Computed values

| compound | space group | system | method | remark | result |
|---|---|---|---|---|---|
| Zr$_{3}$S$_{4}$Te$_{2}$ | P3m1 | - | LDA | - | DOS within ~0.2 eV of E$_{F}$ 0.285 states/eV per atom |
| SnIn$_{2}$GeAs$_{2}$ | P1 | - | WC | - | DOS within ~0.2 eV of E$_{F}$ 0.223 states/eV per atom |
| Rh$_{2}$LaB$_{2}$C | I4/mmm | - | LDA | - | DOS within ~0.2 eV of E$_{F}$ 0.383 states/eV per atom |
| Cu$_{3}$AsSe$_{3}$S | R3m | at 4 gigapascals | HSE06 | - | DOS within ~0.2 eV of E$_{F}$ 0.118 states/eV per atom |
| Al$_{3}$Cu | P2$_{1}$/m | in the unit cell of AgAl$_{3}$ | OFR2 | - | DOS within ~0.2 eV of E$_{F}$ 0.352 states/eV per atom |
| Pt$_{4}$LaBa | F-43m | in the unit cell of CaLaPt$_{4}$ | HSE06 | - | DOS within ~0.2 eV of E$_{F}$ 0.535 states/eV per atom |
| CuNiLaSi$_{2}$ | I-4m2 | - | PBEsol | - | DOS within ~0.2 eV of E$_{F}$ 0.438 states/eV per atom; polarization-averaged intraband plasma energy 5.080 eV; bare in-plane plasma frequency ω$_{p}$,ab 4.712 eV; ħω_p,c 5.747 eV; directionally averaged resistivity–mean free path product 11.96 10⁻¹⁶ Ω m²; basal-plane resistivity scaling figure of merit (ρ$_{0λ}$) 13.66 10⁻¹⁶ Ω m² |
| ZrS | P4/nmm | (110)-plane biaxial strain: -0.8% | rSCAN | - | DOS within ~0.2 eV of E$_{F}$ 0.647 states/eV per atom; strain energy 2.397 meV per atom; direction-averaged in-plane stress σ$_{ip}$ (positive for tension) -2.594 GPa |
| PbMgSSe | P4/mmm | in the unit cell of MgCdSSe | PBEsol | - | DOS within ~0.2 eV of E$_{F}$ 0.043 states/eV per atom |
| ZnNiRhSc | F-43m | - | LAK | doubtful: the average over energy may be far from the value at the Fermi level itself, and can even change the other way | DOS within ~0.2 eV of E$_{F}$ 0.512 states/eV per atom |
| AuIrSr$_{4}$ | P4/mmm | - | HSE06 | - | DOS within ~0.2 eV of E$_{F}$ 0.210 states/eV per atom |
| GaSb$_{3}$Se$_{4}$Te$_{2}$ | R3m | (0001)-plane biaxial strain: +1.6% | rVV10 | - | DOS within ~0.2 eV of E$_{F}$ 0.129 states/eV per atom; strain energy 3.022 meV per atom; direction-averaged in-plane stress σ$_{ip}$ (positive for tension) 1.063 GPa |
| GaZnNi | Imma | - | r2SCAN | - | DOS within ~0.2 eV of E$_{F}$ 0.339 states/eV per atom |
| Z phase (CrNbN) | - | - | AM05 | - | DOS within ~0.2 eV of E$_{F}$ 0.388 states/eV per atom |
| Ru | - | +1.5% [0001] uniaxial strain | TPSS | - | DOS within ~0.2 eV of E$_{F}$ 0.821 states/eV per atom; average band velocity magnitude at E$_{F}$ 6.440 10⁵ m/s |
| Cd$_{3}$S$_{2}$Se | Immm | at 1.5 gigapascals | PBEsol | - | DOS within ~0.2 eV of E$_{F}$ 0.170 states/eV per atom |
| PtAuGa | P63/mmc | - | TASK | - | DOS within ~0.2 eV of E$_{F}$ 0.297 states/eV per atom |
| LaCaN$_{4}$ | C2 | in the unit cell of SrLaN$_{4}$ | SCAN+rVV10 | - | DOS within ~0.2 eV of E$_{F}$ 0.502 states/eV per atom |
| AuCu | Pmma | - | N12 | - | DOS within ~0.2 eV of E$_{F}$ 0.275 states/eV per atom; average band velocity magnitude at E$_{F}$ 10.63 10⁵ m/s |
| NiCoZrHf | Amm2 | (001)-plane biaxial strain: -2% | SCAN+rVV10 | - | DOS within ~0.2 eV of E$_{F}$ 0.739 states/eV per atom; average band velocity magnitude at E$_{F}$ 3.054 10⁵ m/s |
| Au$_{4}$SiP | R-3m | - | r2SCAN | - | DOS within ~0.2 eV of E$_{F}$ 0.376 states/eV per atom; polarization-averaged intraband plasma energy 6.696 eV; bare in-plane plasma frequency ω$_{p}$,ab 6.872 eV; ħω_p,c 6.327 eV; directionally averaged resistivity–mean free path product 10.41 10⁻¹⁶ Ω m²; basal-plane resistivity scaling figure of merit (ρ$_{0λ}$) 9.905 10⁻¹⁶ Ω m² |
| SnInAg | P4$_{2}$/mmc | - | r2SCAN | - | DOS within ~0.2 eV of E$_{F}$ 0.354 states/eV per atom; polarization-averaged intraband plasma energy 7.382 eV; bare in-plane plasma frequency ω$_{p}$,ab 7.500 eV; ħω_p,c 7.139 eV; directionally averaged resistivity–mean free path product 11.09 10⁻¹⁶ Ω m²; basal-plane resistivity scaling figure of merit (ρ$_{0λ}$) 10.80 10⁻¹⁶ Ω m² |
| Cu$_{2}$AgSbTe$_{4}$ | I-42m | at 4 gigapascals | r2SCAN+SOC | - | DOS within ~0.2 eV of E$_{F}$ 0.131 states/eV per atom |
| PdIrBaO$_{6}$ | P312 | (0001)-plane biaxial strain: -1.6% | LDA | - | DOS within ~0.2 eV of E$_{F}$ 0.561 states/eV per atom; spin polarization near E$_{F}$ 8.08 %; largest on-site spin moment 1.091 μ_B |